Task: estimate the DFT (PBE) result for Ti2SnBaO6 (P4/mmm) (remark: doubtful: it includes the strain energy of another functional's geometry).
Answer: formation energy -2.61 eV/atom